DFT results

compound, symmetry, system, method, remark, result
monoclinic ZrO2, -, "Nb_Zr–F_i center, charge +1, spin 1/2, about C1 symmetry, nucleus: Zr with 7 O at 2.07 to 2.29 Å and 1 F at 2.25 Å, 2.22 Å from the atom with the most spin", PBEsol on HSE06 geometries, "a lower, rearranged state exists", e²qQ/h (⁹¹Zr) 24.1 MHz; Voronoi spin population of the atom -0.001 electrons
InAl3As4, P-43m, "Cl_i, ordered phase of the alloy", DFT-HSE06, -, "shortest Cl–Al separation, defect charge +1 2.22 Å; shortest Cl–Al separation, defect charge -1 2.40 Å"
"SiO2(101) (α-cristobalite, OSiMe3: 2.4 nm⁻², OH: 2.4 nm⁻²)", -, "F atom (bonded to Si; one of 2 alike) of intact adsorbed SiF2, adsorbed at an areal density of 0.61/nm²", r2SCAN on r2SCAN+rVV10 geometries, "one of several forms of this termination; at best metastable, as a reacted form is lower", "ground-state partial charge on F from Bader analysis -0.87 e; final-state partial charge on F from Bader analysis, including the charge of the core hole -0.06 e; ΔN_Bader of the adsorbate (core-hole state minus ground state, overestimates charge transfer) 0.13; initial-state F 1s CLS range over like atoms (max − min) 0.21 eV"
amorphous InZnO_x (In/Zn = 1/3), -, "In atom (with a share of the trapped electrons; neighbours O at 2.14, 2.20, 2.21 and 2.38 Å; nearest metal Zn at 2.81 Å; 1.89 Å from the defect) at an O vacancy with one H 2.2 Å away (charge -1; as H on metal; the missing O was bonded to 1 In and 3 Zn; the metals nearest to the vacant site are Zn at 1.6 Å, In at 1.9 Å, Zn at 2.1 Å, Zn at 2.2 Å and Zn at 3.2 Å)", HSE06 ΔSCF on r2SCAN geometries, "not checked against measurements; a learned potential made the glass; the structure isn't a minimum in HSE06; it may ionize in a larger cell; metals trap two of the electrons, and in HSE06 such forms are almost never as stable as charge +1; without the cell's charged background, about 0.2 eV higher per unit of positive charge", In 3d core-level shift (CLS) from the mean In binding energy in the pristine film -0.58 eV